Simulation summary

[r²SCAN] BiGaO₃ in R3c, no. 161: calculated density = 8.92 g/cm³, E_hull (compound itself excluded from the hull) = 48 meV per atom, atomisation energy per atom = 4.35 eV per atom
[r²SCAN] WMoO₆ in Amm2, no. 38: calculated density = 5.53 g/cm³, E_hull (compound itself excluded from the hull) = 7 meV per atom, atomisation energy per atom = 6.01 eV per atom